DFT results

| crystal | symmetry | theory | theoretical smallest direct gap [eV] |
|---|---|---|---|
| ilmenite-type SnTiO3 | R-3 | GW (G0W0@PBEsol) | 3.106 |